First-principles data

DFT (PBE) gives a neutral missing K atom (site 1 of 2) in rubidium potassium gold oxide (Rb3K3Au2O2) [P-4m2] (30-atom simulation cell) (remark: doubtful: the moment doesn't fit the electron count, so bands are partly filled on this k-mesh) a calculated largest energy gap near the Fermi level of 0.503 eV and a calculated E_gap (HOMO-LUMO) of 0.000 eV.
rev-vdW-DF2 predicts that Al substituting for Mo in molybdenum niobium telluride (MoNbTe4) [P-6m2] (site fraction 1/4) has a density of states within about 0.4 eV of the Fermi energy of 0.740 states/eV per atom.